Computed values

Q: What does r²SCAN give for an Ti atom inserted into amorphous Ga$_{2}$O$_{3}$ (defect charge +4, ensemble average over cells) (remark: a learned potential made the glass)?
A: The Bader charge of Ti in the initial-state minimum before the hop is 2.34 e, the net magnetic moment (spin) before the hop is 0.0 Bohr magnetons, the d$_{min}$(Ti–X), X = any atom, migration initial state is 1.81 angstrom and the glass strain energy at the initial minimum of the migration path is 9.13 eV.

Q: What does HSE06-D3(BJ)//r²SCAN+rVV10 give for the reaction O-Ta(NMe2)3(OH)* + H2O → O-Ta(NMe2)2(OH)2* + HNMe2 (co-reactant's ligand exchange; following O-H* + Ta(NMe2)5 → O-Ta(NMe2)4* + HNMe2 and then O-Ta(NMe2)4* + H2O → O-Ta(NMe2)3(OH)* + HNMe2; the grafted Ta is bonded to one O of the surface) on α-cristobalite SiO$_{2}$(101) surface with 4.9 single silanol groups/nm² (in-plane supercell area of 1.63 nm²) (remark: r2SCAN+rVV10 missed its lab check on barriers)?
A: The activation energy from the adsorbed state is 0.56 eV, the E(TS) − E(separated reactants) is -0.37 eV, the reverse activation energy relative to the adsorbed products is 1.09 eV and the overall barrier for reaction and desorption, taken as the largest uphill energy difference from any earlier to any later state is 0.98 eV.

Task: estimate the GGA-PBEsol result for the band of the antisymmetric Hf-O stretch of O bonded to three Hf and W (mixed with the Hf-F stretch of F bonded to Hf and W; one mode per cell) at the reacting site after the step O-H* + WF6 → O-WF5* + HF on hydroxylated monoclinic HfO2(-111), with 2.3 terminal OH and 2.3 bridging OH per nm² (1.3 nm² cell) (remark: not checked against measurements; other bonds also changed, which the equation doesn't show; the product may have lower forms).
Answer: integrated IR absorption intensity per cell, polarised along the surface normal 1.5 km/mol

Task: estimate the r²SCAN on HSE06 geometries result for a Fe$_\text{Ga}$-S$_\text{O}$ pair in beta-Ga$_{2}$O$_{3}$ (space group C2/m, no. 12) (charge 0, spin 5/2, on the O site with 3 Ga at a mean 1.91 Å and the Ga site with 6 O at a mean 2.00 Å, about C1 symmetry, nucleus: O with 3 Ga at 1.86 to 2.10 Å and 1 Fe at 2.15 Å, 2.15 Å from the atom with the most spin) (remark: in a test radical the isotropic part was over 25% off the all-electron value).
Answer: isotropic ¹⁷O HFCC -11.8 MHz and electron–nuclear dipolar coupling constant T for ¹⁷O (A∥ = A$_{iso}$ + 2T) -2.67 MHz

Q: What does HSE06//r²SCAN+rVV10 give for initially bare 4H-SiC(11-20), after adsorbing 0.9 O per nm² (1.07 nm² cell) (remark: a rebuilt layer, which a real surface needn't reach; r2SCAN+rVV10 missed its lab check on level shifts; this coverage is unstable against its neighbours, or a lower structure was missed)?
A: The valence band maximum of the slab's upper half relative to vacuum is -5.83 eV and the lowest unoccupied eigenvalue of the upper half of the slab, aligned to the vacuum level is -3.94 eV.

Task: estimate the r²SCAN+rVV10 result for non-polar orthorhombic HfO$_{2}$ (space group Pbcn) co-doped with 6.25 cat.% Si and 6.25 cat.% Ce (cell and ions relaxed to zero stress, single Hf$_{28}$Si$_{2}$Ce$_{2}$O$_{64}$ SQS cell).
Answer: effective coordination number around Si 5.2, d$_{mean}$(Si), bond length 1.795 angstrom, effective coordination number around Hf 5.7, d$_{mean}$(Hf), bond length 2.078 angstrom, effective coordination number around Ce 6.2 and d$_{mean}$(Ce), bond length 2.242 angstrom

Q: What does transition-state theory on rev-vdW-DF2//r²SCAN+rVV10 give for the reaction Me* + H* → CH4 (ligand's removal by adsorbed hydrogen; following CH4 → Me* + H*) on uncovered Ta(110) surface (A = 1.23 nm² per surface cell) (remark: not checked against measurements)?
A: The lg(k/s⁻¹) at 100 °C is -12.0, the lg(k/s⁻¹) at 200 °C is -6.4, the lg(k/s⁻¹) at 300 °C is -2.8 and the lg(k/s⁻¹) at 400 °C is -0.2.

Task: estimate the PBE0-D3(BJ)//ωB97X-D3(BJ) result for the gas-phase dissociation RhCp(vtms)(CO) → RhCp(CO) + SiMe3(vinyl) (vtms: vinyltrimethylsilane) (remark: not checked against measurements; a ground state's spin is unsure).
Answer: BDE(0 K) 2.13 eV

Q: What does rev-vdW-DF2 give for an ordered monolayer of the phosphonic acid C12H27O3P (R-PO(OH)2 → RPO3H* + H*, R = dodecyl, H* on a surface anion) on bare AlN(10-10) (4.32 molecules per nm², 2 per cell) (remark: this kind of calculation missed its lab check; such changes were mostly too negative; protons moved, so the layer isn't quite the equation's product; the molecules pull a cation off the surface, and may etch it)?
A: The ΔWF upon coating (vacuum-level offset, band bending not included) is -0.78 eV.

Q: What does RPBE on rescaled r²SCAN geometries give for interstitial Cl in NbAl3 (space group I4/mmm) (another low site, Cl next to 3 Al and 2 Nb, 1.35 Å from the nearest ideal Al site) (remark: not checked against measurements)?
A: The E − E$_{ref}$ (no ZPE, ref. = most stable site in r2SCAN, with Cl adjacent to 5 Al + 1 Nb) is 0.14 eV.

Task: estimate the LC-ωPBE-D3(BJ)/SMD//B3LYP-D4 result for neutral Sn–O bond hydrolysis in Sn(OH)F$_{2}$–OSn(OH)$_{3}$ (SnO$_{2}$ cluster model) in water (pure-water hydrolysis, 3 explicit water molecules added) (remark: this method missed its lab check; the metal has fewer neighbors than in many solids, so may react far more easily than its film; the metal may hold too few waters; ωB97M-V's barriers on metals are below measured ones; forms with a further bridge, which can be much lower, were left out).
Answer: ΔG‡(25 °C, largest rise from reactants or any earlier minimum) 53.0 kJ mol⁻¹ and log10 of the pseudo-first-order Eyring rate constant per bond in s⁻¹ at 25 °C in pure water 3.5

Q: What does RPBE-D3//r²SCAN+rVV10 give for TaCl5 adsorbed on bare rutile TiO2(110) (coverage 0.87 per nm², reacted: split into TaCl4 (on O and Ti) and Cl (on Ti), 1 Ta-Cl bond opened) (remark: not checked against measurements; depends on the slab's thickness; other products may be lower)?
A: The adsorption energy with surface reaction, referenced to the gas-phase molecule (exothermic negative) is -2.19 eV.